Calculated properties

We ran DFT (PBE) on the (010) surface plane of monoclinic ZrS2 (P2_1/c) (9.5 Å thick film) (remark: doubtful: it includes the strain energy of another functional's geometry) and found that its surface energy per unit area is 0.92 J/m^2.
We ran DFT (r2SCAN) on the (110) surface plane of tetragonal Mo2Co2Ni (I4/mmm) (7.4 Å thick film) (remark: doubtful: it includes the strain energy of another functional's geometry) and found that its surface energy per unit area is 2.80 J/m^2.
We ran DFT (PBEsol) on the (100) surface of CeCu2SiGe (I4mm) (4.1 Å film) (remark: doubtful: it includes the strain energy of another functional's geometry) and found that its surface energy per unit area is 1.63 J/m^2.
When the (100) surface plane of monoclinic Mg2Sn3O8 (C2/m) (9.9 Å thick film) is calculated with rigid-ion Morse (force field), the surface energy per unit area is 0.59 J/m^2.
We ran DFT (PBEsol) on the (001) surface of rock-salt PbSe (Fm-3m) (9.3 Å film) (remark: doubtful: it includes the strain energy of another functional's geometry) and found that its surface energy per unit area is 0.29 J/m^2.
We ran MACE-MPA-0 (machine-learned potential) on the (010) surface plane of orthorhombic RhPtO4 (Cmmm) (9.7 Å thick film) and found that its surface energy per unit area is 0.71 J/m^2.
We ran DFT (PBE) on the (010) surface plane of orthorhombic BiSbO4 (Cmmm) (11.2 Å thick film) and found that its surface energy per unit area is 0.37 J/m^2.
When the (010) surface plane of orthorhombic InS (Pnnm) (5.3 Å thick film) is calculated with DFT (PBEsol), the surface energy per unit area is 0.61 J/m^2.
We ran DFT (PBEsol) on the (110) surface plane of orthorhombic FeCo2Pt (Pmmm) (8.4 Å thick film) and found that its surface energy per unit area is 2.17 J/m^2.
We ran MACE-MPA-0 (machine-learned potential) on the (100) surface of AgCuIn4 (I422) (13.5 Å film) and found that its surface energy per unit area is 0.49 J/m^2.
When the (10-10) surface plane of AlN (13.5 Å thick film) is calculated with DFT-LDA, the surface energy per unit area is 2.49 J/m^2.
When the (100) surface plane of orthorhombic LiP5 (Pna2_1) (10.5 Å thick film) is calculated with DFT (PBE), the surface energy per unit area is 0.59 J/m^2.
When the (11-20) surface plane of rhombohedral In5NP2As2 (R3m) (8.3 Å thick film) is calculated with PET-OMat-S (machine-learned potential), the surface energy per unit area is 0.38 J/m^2.
When the (010) surface plane of monoclinic AuAlAsBr (Cc) (18.2 Å thick film) is calculated with r2SCAN+D4 (remark: doubtful: it includes the strain energy of another functional's geometry), the surface energy per unit area is 0.42 J/m^2.
We ran optB86b-vdW on the (110) surface of LiBi (P4/mmm) (7.1 Å film) (remark: doubtful: it includes the strain energy of another functional's geometry) and found that its surface energy per unit area is 0.55 J/m^2.
When the (010) surface plane of orthorhombic HfTiN2 (Pmmn) (8.8 Å thick film) is calculated with DFT (PBEsol) (remark: doubtful: it includes the strain energy of another functional's geometry), the surface energy per unit area is 1.67 J/m^2.
We ran DFT (PBEsol) on the (010) surface plane of orthorhombic GaSbP2 (Ima2) (9.6 Å thick film) and found that its surface energy per unit area is 0.39 J/m^2.
We ran r2SCAN+SOC on the (10-10) surface of Cs2ClBr (R-3m) (8.9 Å film) (remark: doubtful: it includes the strain energy of another functional's geometry) and found that its surface energy per unit area is 0.24 J/m^2.
When the (010) surface of HfTiO4 (P21212) (5.1 Å film) is calculated with MACE-MPA-0 (machine-learned potential), the surface energy per unit area is 0.92 J/m^2.
When Si3N4 (phase not stated) is measured, the mean surface energy is 1.8 J/m² (clean powder). We ran SevenNet-0 (machine-learned potential) on the (0001) surface plane of β-Si3N4 (P6_3/m) (5.9 Å thick film) and found that its surface energy per unit area is 2.64 J/m^2.
We ran PW91 on the (110) surface plane of orthorhombic GeSiO4 (C222_1) (10.2 Å thick film) (remark: doubtful: it includes the strain energy of another functional's geometry) and found that its surface energy per unit area is 1.01 J/m^2.
When the (010) surface plane of monoclinic PbSiGe2 (Cm) (6.3 Å thick film) is calculated with DFT (r2SCAN) (remark: doubtful: it includes the strain energy of another functional's geometry), the surface energy per unit area is 0.69 J/m^2.
When the (110) surface of NaC (I41/acd) (4.8 Å film) is calculated with DFT (PBE), the surface energy per unit area is 0.38 J/m^2.
We ran SevenNet-l3i5 (machine-learned potential) on the (100) surface plane of tetragonal HfZrO4 (I-4m2) (6.0 Å thick film) and found that its surface energy per unit area is 0.91 J/m^2.
In the lab, HfC (phase not stated) shows a mean surface energy of 2.13 J/m² (1723 K, multiphase equilibrium). We ran DFT-LDA on the (110) surface plane of rock-salt HfC (Fm-3m) (19.4 Å thick film) and found that its surface energy per unit area is 4.11 J/m^2.
We ran DFT (PBE) on the (11-20) surface plane of trigonal MgZnO2 (P3m1) (6.6 Å thick film) and found that its surface energy per unit area is 1.11 J/m^2.
We ran DFT (r2SCAN) on the (010) surface of Hf2TaNbC4 (C2/m) (6.4 Å film) (remark: doubtful: it includes the strain energy of another functional's geometry) and found that its surface energy per unit area is 3.56 J/m^2.
We ran MACE-MPA-0 (machine-learned potential) on the (110) surface plane of zinc-blende GaN (6.4 Å thick film) and found that its surface energy per unit area is 1.52 J/m^2.
We ran DFT (PBEsol) on the (0001) surface of Ni2In3 (P-3m1) (5.4 Å film) (remark: doubtful: it includes the strain energy of another functional's geometry) and found that its surface energy per unit area is 1.28 J/m^2.
When the (10-11) surface plane of rhombohedral Al2S3 (R-3c) (5.0 Å thick film) is calculated with PBE+D3, the surface energy per unit area is 0.70 J/m^2.
We ran DFT (PBEsol) on the (11-20) surface plane of trigonal CoNiCu (P3m1) (6.2 Å thick film) and found that its surface energy per unit area is 2.49 J/m^2.
Measurements on Al2O3 (phase not stated) find a mean surface energy of 0.905 J/m² (polycrystal). When the (001) surface plane of θ-Al2O3 (21.9 Å thick film) is calculated with DFT (PBEsol), the surface energy per unit area is 1.67 J/m^2.